Calculated properties

r2SCAN-D4//ωB97X-D3(BJ) predicts that the dissociation of gaseous TiCl(NH$_2$) into TiCl and NH$_2$ (remark: not checked against measurements) has an energy required to break the bond at T = 0 K of 3.93 eV.
rev-vdW-DF2 gives Si$_2$H$_6$(ads) → SiH$_3$SiH$_2$(ads) + H(ads) on hexagonal MoSi$_2$(10$\bar{1}$1) (Si termination) (remark: this method missed its lab check; the saddle is mainly another motion than the bond's breaking) an activation energy from the adsorbed reactant of 0.24 eV and an E$_{TS}$ relative to the gas-phase reactant of -0.15 eV.